Calculations on a cubic MnNiSn(110) slab in F-43m, cubic (8.2 Å thin film) with hybrid DFT (HSE06) yield a density of states N(E) averaged over approximately EF ± 0.2 eV of 0.390 states/eV per atom and a largest on-site spin moment of 4.351 μB.
Calculations on monoclinic MgAlGaTe4 in C2, monoclinic with DFT-PBEsol yield an electron effective mass m* of 0.45 m_0.
With DFT (r2SCAN), we obtain for a neutral K-on-Na antisite in KNaLi2S2 in P4mm (24-atom cell, from the pure elements) a defect formation enthalpy ΔHf of -0.2 eV.
Calculations on tetragonal MgZrNi2 in P4/mmm, tetragonal with PET-OMat-S (machine-learned potential) yield a cell volume per atom of 15 A^3/atom.